{"formula": "Ba₂PtSnO₆", "sg": "R3̄m, no. 166", "xc": "r2SCAN", "density [g/cm³]": 7.79}
{"formula": "NbV₄Sn", "sg": "F4̄3m, no. 216", "xc": "r2SCAN", "unscreened plasma energy of free electrons [eV]": 3.41, "lowest plasmon [eV]": 18.61, "plasmonic quality −ε1/ε2 at 633 nm": 0.15, "sunlight absorbed by an opaque piece [%]": 37, "daylight through a 10 nm film [%]": 17, "mean interband ε2 from 800 to 2500 nm": 55}
{"formula": "K₂NpSnSe₄", "sg": "P2/m, no. 10", "xc": "r2SCAN+rVV10", "electrons per atom (filled shells, K 3p)": 6.0, "band centre from the valence band top (filled shells, K 3p) [eV]": -14.10, "electrons per atom (filled shells, Np 6d)": 2.3, "electrons per atom (filled shells, Np 5f)": 3.9, "band centre from the valence band top (filled shells, Np 5f) [eV]": -1.35, "electrons per atom (filled shells, Sn 5s)": 1.9}
{"formula": "C₁₃H₁₆Br₂Zr", "sg": "P1̄, no. 2", "xc": "r2SCAN+rVV10 shifted to the HSE06 gap", "refractive index at 589 nm (at 24° from a)": 1.88, "refractive index at 589 nm (at 38° from b)": 1.88, "refractive index at 589 nm (at 56° from b)": 1.95}